DFT results

Within DFT-r2SCAN, a defect pair of substitutional nitrogen on the phosphorus site and substitutional oxygen on the phosphorus site in zincblende GaP (space group F-43m) (charge -1, C1 symmetry, atom: the defect's N, with 4 Ga as neighbours) (remark: the cell may be too small) is found to have a highest local vibrational mode (LVM) frequency with only this atom allowed to move of 511 cm-1, a middle principal Einstein frequency of the atom with the rest of the lattice held fixed of 470 cm-1 and a ν̃_E (softest axis, all other atoms fixed) of 432 cm-1.
Within PBEsol on r²SCAN geometries, substitutional bismuth on the scandium site in intermetallic ScAl (space group Pm-3m) (remark: not checked against measurements; may not be converged with the cell's size) is found to have a solution energy of Bi relative to bulk Bi and bulk Sc of 2.15 eV.
the Al(CH3)3* → Al(CH3)2* + CH3* step on a mixed Al/Sc-terminated Al3Sc(111) slab carrying 2.5 co-adsorbed acac per nm² (2.03 nm² cell, acac: acetylacetonate) was studied in harmonic transition-state theory on optB88-vdW//rev-vdW-DF2 (remark: the same calculation in rev-vdW-DF2 missed its lab check on clean surfaces' barriers; the layer rearranges into a higher form than its reference, and a lower one may exist), where its log10(k_f/s⁻¹) at 200 °C equals 6.4, its log10(k_f/s⁻¹) at 300 °C equals 7.5, its log10(k_f/s⁻¹) at 400 °C equals 8.2, its log10 of the reverse rate coefficient in s⁻¹ per surface site at 300 °C, for unit coverages of the reacting species equals 2.8 and its log₁₀ of the reaction probability per gas-surface collision at 300 °C, without blocking by the layer equals -3.0.
Within HSE06 on r²SCAN geometries, the metal atom (of those within 4 Å) whose 1s level changes most at interstitial H (charge +1) in amorphous In-Zn oxide (In:Zn = 1:2) (remark: such values missed their lab check, which had only other elements; a learned potential made the glass; some sites include a lasting rearrangement of the glass) is found to have a mean magnitude of the ¹¹⁵In quadrupolar coupling constant C_Q over 6 sites where that atom is In of 217 MHz, a ¹¹⁵In nuclear quadrupole coupling constant C_Q (absolute value, minimum over 6 indium sites) of 128 MHz, a maximum magnitude of the ¹¹⁵In quadrupolar coupling constant C_Q over 6 In sites of 302 MHz and a site-to-site variation in the absolute ¹¹⁵In quadrupole coupling constant C_Q (1σ, 6 indium sites) of 73 MHz.